Calculated properties

ordered In0.125Al0.875N (Cm), point defect Ru_Al, an ordered alloy, on the 4b site with 4 N neighbours at a mean 1.90 Å by HSE06 => maximum stable charge state, q_max 2 e, lowest stable charge state -2 e
unsupported (111) nanosheet comprising 5 cationic layers of orthorhombic Pca21-Hf0.5Zr0.5O2, polar axis c, Hf and Zr in alternate planes, with 4 H2O taken up on each face per 45 Å² cell by r2SCAN+rVV10 (remark: not checked against measurements) => interplanar spacing of cation planes 1 and 2, indexed from the surface the polarization points toward 2.974 angstrom, interplanar spacing of cation planes 2 and 3, indexed from the surface the polarization points toward 2.969 angstrom, interplanar spacing of cation planes 3 and 4, indexed from the surface the polarization points toward 2.966 angstrom, interplanar spacing of cation planes 4 and 5, indexed from the surface the polarization points toward 2.960 angstrom
amorphous InGaZnO_x (In/Ga/Zn molar ratio 4/2/3), Ga atom (bonded to 4 O; 3.58 Å from the defect) at interstitial H (charge -1; as a hydroxyl; nearest metals Zn at 2.3 Å, Zn at 2.3 Å, Zn at 2.5 Å, In at 2.7 Å and In at 3.1 Å) by r2SCAN (remark: such values missed their lab check; a learned potential made the glass; it may ionize in a larger cell; metals trap two of the electrons, and in HSE06 such forms are almost never as stable as charge +1; the sign means little, as η is near 1) => C_Q(⁷¹Ga) 15.4 MHz, electric field gradient asymmetry parameter 0.93
ring-C6 adsorbed on Rh(111), ring-C6: a ring of bare carbon atoms by rev-vdW-DF2 (remark: this method missed its lab check) => ΔE_f [CH4(g)/H2(g) reference] 10.35 eV
clean (110) facet of W, (tert-butylimido)tris(dimethylamido)tantalum adsorbed on a full inhibitor layer of (dimethylamino)trimethylsilane (bound by SiMe3(NMe2) → SiC5H14N* + ½ H2; 2.0 per nm²), less one molecule per cell,, 1.48 nm² cell by transition-state theory on optB88-vdW//r2SCAN+rVV10 (remark: not checked against measurements; with estimated vibrations) => molecular desorption activation energy from the local Arrhenius slope at 250 °C 1.88 eV, log10 of the molecular desorption rate constant in s⁻¹ at 150 °C 1.4, log10 of the molecular desorption rate constant in s⁻¹ at 250 °C 5.7, log10 of the molecular desorption rate constant in s⁻¹ at 350 °C 8.6
Mo (Im-3m), in biaxial tension in (100), equal strains in the plane, free along its normal by r2SCAN => mean in-plane true stress σ_∥ (biaxial ε = 9%) 30.3 GPa, mean in-plane true stress σ_∥ (biaxial ε = 9.5%) 29.3 GPa, mean in-plane true stress σ_∥ (biaxial ε = 10%) 25.6 GPa
Si(001)-2×1 with adsorbed H on all spectator sites, gain peak (mostly the antisymmetric deformation of CH3 bonded to Si) in the infrared difference spectrum (after less before, reacting groups only, field normal to the surface, 20 cm-1 line width) of the step SiH3CH3(g) → SiH2CH3* + H* (at the two atoms of one dimer (bare Ge and bare Ge)), 2.4 nm² cell by r2SCAN+rVV10 (remark: not checked against measurements; this method's intensities are noisy on Si and Ge, and weak ones by twofold or more; the product may have lower forms) => IR band strength gained per cell, quoted for a single line with the same peak height 11 km/mol
a free-standing (101) film of 12 cation layers cut from monoclinic (P21/c) HfO2, bare by r2SCAN+rVV10 (remark: this method missed its lab check) => deviation of the cation interplanar spacing d_1,2 from its bulk value (planes indexed from the surface, averaged over the two film surfaces) -26.8 %, deviation of the cation interplanar spacing d_2,3 from its bulk value (planes indexed from the surface, averaged over the two film surfaces) 17.2 %, deviation of the cation interplanar spacing d_3,4 from its bulk value (planes indexed from the surface, averaged over the two film surfaces) -3.6 %, deviation of the cation interplanar spacing d_4,5 from its bulk value (planes indexed from the surface, averaged over the two film surfaces) 1.8 %, deviation of the cation interplanar spacing d_5,6 from its bulk value (planes indexed from the surface, averaged over the two film surfaces) -0.2 %, deviation of the cation interplanar spacing d_6,7 from its bulk value (planes indexed from the surface, averaged over the two film surfaces) 0.7 %
N_O defect in a-In-Ga-O (In/Ga = 1/2), at an O site originally bonded to Ga at 1.87 Å, Ga at 1.88 Å, Ga at 2.04 Å by r2SCAN (remark: a learned potential made the glass; not checked against measurements, and a related check on crystals missed; a single hole may be bound too weakly; one site in one model) => effective correlation energy U_eff 0.29 eV
third transition state in the aqueous cleavage of the Si-Ge bond of SiH(OH)2-GeH3 (a cluster model of SiGe) by F⁻, 3 further explicit waters, etchant at 1 mol/L, associative path; at this point: H transfer by ωB97M-V/SMD//B3LYP-D4 => IAO net charge q(Si) of the central atom 1.70 e, charge of the departing Ge atom in the intrinsic atomic orbital basis -0.10 e
a 3-atom Ta cluster on monolayer MoS2, lowest flat-lying form by r2SCAN+rVV10 => shortest Ta-Ta distance in the cluster 2.71 angstrom, minimum distance to surface S atoms 2.31 angstrom, net Bader charge of the cluster 2.58 e, net spin magnetisation of the cluster by Hirshfeld partitioning 0.6 μ_B, binding energy of the cluster to the surface, relative to the free cluster in the same frozen geometry (positive if bound) 7.18 eV
oxygen vacancy containing a single hydrogen atom, low-density amorphous InGaZnO4, 4.75 g/cc, charge +1, with H bonded to Zn at 1.74 Å, In at 1.77 Å, and 2.77 Å from the nearest O by r2SCAN (remark: a learned potential made the glass; this method's wavenumbers just missed their lab check) => ω_max of H (harmonic) 1710 1/cm, net charge on H by Bader partitioning -0.37 e
clean TiN(100), bis(ethylcyclopentadienyl)ruthenium adsorbed on a full inhibitor layer of butyltrihydroxysilane (bound by Si(nBu)(OH)3 → SiC4H11O3* + ½ H2; 5.6 per nm²), less one molecule per cell,, 1.78 nm² cell by optB88-vdW//r2SCAN+rVV10 (remark: not checked against measurements) => molecular adsorption energy (negative if bound) -0.86 eV
gas-phase reaction In(SiCl3)Cl2 → InCl2 + SiCl3 by ωB97M-V//PBE0-D3(BJ) (remark: not checked against measurements) => bond dissociation enthalpy at 298 K 248.6 kJ/mol, G(products) − G(reactants) at 298 K and 1 bar 199 kJ/mol, G(products) − G(reactants) at 500 K and 1 bar 162 kJ/mol, G(products) − G(reactants) at 700 K and 1 bar 125 kJ/mol
NiSi (Pmmn), r2SCAN structure, axes a < b < c by LAK => product of bulk resistivity and electron mean free path for current along a, with constant mean free path 14.9 ×10⁻¹⁶ Ω m², ρλ along the b axis at constant λ 16.6 ×10⁻¹⁶ Ω m², c-axis ρ₀λ figure of merit in the constant-mean-free-path approximation 11.3 ×10⁻¹⁶ Ω m², product of bulk resistivity and electron mean free path ρ_0λ (constant λ, conductivity averaged over directions) 13.9 ×10⁻¹⁶ Ω m²
gaseous HfBr4, 10 Pa in 100 Pa of N2 by r2SCAN-D4//PBE0-D3(BJ) (remark: not checked against measurements) => log10 of the equilibrium monomer fraction at 100 °C, per formula unit 0.0, log10 of the equilibrium monomer fraction at 200 °C, per formula unit 0.0, log10 of the equilibrium monomer fraction at 300 °C, per formula unit 0.0, log10 of the equilibrium monomer fraction at 400 °C, per formula unit 0.0